{"compound": "GaZn₂Ru", "space_group": "P2₁/m", "system": "99Ru Mössbauer spectrum", "method": "r2SCAN", "Ru Mössbauer isomer shift with respect to ruthenium metal [mm/s]": -0.58, "Ru quadrupole coupling constant [mm/s]": 0.08, "electric field gradient (EFG) Vzz at ruthenium nuclei [×10²¹ V/m²]": 1.04, "quadrupole asymmetry parameter for ruthenium": 0.28}
{"compound": "RuCdCl₆", "space_group": "C2/m", "system": "99Ru Mössbauer spectrum", "method": "r2SCAN+rVV10", "Ru Mössbauer isomer shift with respect to ruthenium metal [mm/s]": -0.37, "Ru quadrupole coupling constant [mm/s]": -1.62, "electric field gradient (EFG) Vzz at ruthenium nuclei [×10²¹ V/m²]": -20.8, "quadrupole asymmetry parameter for ruthenium": 0.00}